Compound; Symmetry; System; Method; Remark; Result
Os; P63/mmc, #194; isolated 0.65 nm thick (0001) slab, slab of 3 atomic layers, ordered N adlayer (7.7 atoms/nm²) on the top surface, 300 K, transport along [11-20]; RPBE on rescaled r²SCAN geometries; not checked against measurements; "conductance per unit width in the ballistic limit (Fermi energy shifted by -0.2 eV) 8.52 G₀/nm; conductance per unit width in the ballistic limit (Fermi energy shifted by -0.1 eV) 9.32 G₀/nm; conductance per unit width in the ballistic limit (Fermi energy shifted by +0.1 eV) 9.42 G₀/nm; conductance per unit width in the ballistic limit (Fermi energy shifted by +0.2 eV) 8.94 G₀/nm"
reaction Rh(C2H4)2(acac)* → Rh(CH3C(O)CHC(CH2)O)(C2H4)2* + H* on Rh(111) precovered with 10.2 H per nm²; -; 1.57 nm² cell, acac: acetylacetonate; harmonic transition-state theory on optB88-vdW//rev-vdW-DF2; "the same calculation in rev-vdW-DF2 missed its lab check on clean surfaces' barriers; may be too fast, as any rise to the separated fragments isn't counted"; "log10 k_fwd (s⁻¹) at 200 °C 8.0; log10 k_fwd (s⁻¹) at 300 °C 8.9; log10 k_fwd (s⁻¹) at 400 °C 9.6"